We ran DFT (r2SCAN) on FeSi-type RuSi in P213 and found that its density is 8.24 g/cc, its signed distance to the hull of all other phases (positive above) is -77 meV atom⁻¹ and its E_coh is 6.13 eV per atom. Experimentally, RuSi (P213) has a density of 8.3 g/cm³ (cubic, T^4). When wurtzite-derived Mg2SbN3 is calculated with DFT (r2SCAN), the density is 4.35 g/cc, the signed distance to the hull of all other phases (positive above) is -14 meV atom⁻¹ and the E_coh is 3.92 eV per atom. When monoclinic Co3(BO3)(PO4) in Cm, No. 8 is calculated with r2SCAN+U, the density is 4.14 g/cc and the signed distance to the hull of all other phases (positive above) is 5 meV atom⁻¹. We ran DFT (r2SCAN) on MnAu2 in I4/mmm and found that its density is 14.84 g/cc, its signed distance to the hull of all other phases (positive above) is -13 meV atom⁻¹, its E_coh is 3.66 eV per atom and its N(EF) is 0.32 per eV per atom. When it is measured, the density is 15.33 g/cm³ (body-centred tetragonal, powder, Debye-Scherrer X-ray diffraction).